First-principles data

| crystal | symmetry | system | functional | result |
|---|---|---|---|---|
| rhombohedral CoMnN$_{2}$ | R3m | - | DFT-r2SCAN | formation energy -0.19 eV/atom |
| LiTeBr4 | Cccm | (011) surface | r2SCAN+rVV10 | ionization energy 6.30 eV |
| tetragonal BiAsO$_{4}$ | I4$_{1}$/amd | (100) slab | DFT-r2SCAN | surface energy 0.41 J/m2 |
| orthorhombic Ag$_{3}$AsS$_{4}$ | Pmn2$_{1}$ | magnesium in an interstitial position | the study of a defect in DD-RSH-CAM (with r2SCAN's lattice and size correction) | defect's donor level by DD-RSH-CAM, below the conduction-band bottom 0.87 eV; defect's deepest level by DD-RSH-CAM, from the nearer band edge 0.87 eV |
| hexagonal CaPt$_{3}$Cu$_{2}$ | P6/mmm | - | DFT-r2SCAN | elongation of the equilibrium shape 1.1; flatness of the equilibrium shape 1; share of the equilibrium shape on its main form of face 27 %; mean surface energy of the equilibrium shape 1.58 J/m²; formation energy of a 5 nm particle -0.358 eV per atom; sphericity of the equilibrium shape 0.98 |
| trigonal CaAs$_{2}$O$_{6}$ | P$\bar{3}$1m | - | DFT-r2SCAN | density 4.59 g/cm³; cohesive energy 4.70 eV/atom |
| monoclinic ZrS$_{3}$ | P2$_{1}$/m | (001) slab | r2SCAN+rVV10 | ionization energy 6.30 eV |
| cubic K$_{6}$BaBr$_{8}$ | Fm$\bar{3}$m | - | r2SCAN+rVV10 | net magnetic moment 0.00 μB/atom |
| trigonal Mg$_{3}$BiSb | P3m1 | - | r2SCAN+rVV10 | net magnetic moment 0.00 μB/atom |
| Zn5Al2S8 | I-4m2 | - | derived from HSE06, and from the study of self-trapping (r2SCAN, with the carrier's self-interaction removed), with any spin-orbit correction | theoretical band gap, with any spin-orbit shift, less the depth of the self-trapped hole's level 2.98 eV |
| trigonal LiNbO$_{3}$ | - | - | a fit to the RPA's screening (on r2SCAN's bands) | inverse range of the screening 1.40 Å⁻¹ |
| orthorhombic Ti$_{4}$NiC$_{2}$ | Cmcm | (130) slab, treated as non-magnetic | DFT-r2SCAN | work function 4.10 eV |